DFT results

At the DFT (r2SCAN) level, Ta₂CoNi₃ (No. 166) (remark: doubtful: the cell and its end members may not have kept one structure) shows an alloy formation enthalpy from the Fd3̄m parent compounds TaCo₂ and TaNi₂ of 5.288 meV per atom.

At the DFT-LDA level, Ta₂Co₃Ni (No. 166) (remark: doubtful: it includes the strain energy of another functional's geometry) shows an alloy formation enthalpy from the Fd3̄m parent compounds TaCo₂ and TaNi₂ of -34.44 meV per atom.